formula, system, functional, remark, interaction energy at a separation of 0.2 Å [eV], interaction energy at a separation of 0.25 Å [eV], interaction energy at a separation of 0.3 Å [eV], interaction energy at a separation of 0.35 Å [eV], interaction energy at a separation of 0.4 Å [eV], interaction energy at a separation of 0.45 Å [eV]
single gas-phase pair of neutral F and Lu atoms, "lowest electronic state found, relative to the separate atoms", scalar-relativistic PBE0, not checked against measurements, 10043.8, 6133.6, 3971.9, 2642.6, 1810.3, 1279.4